We ran DFT (r2SCAN) on In2Ga5P7 in R3m, No. 160 (remark: without LO-TO splitting) and found that its maximum zone-center phonon frequency (no LO-TO splitting) is 388 cm^-1.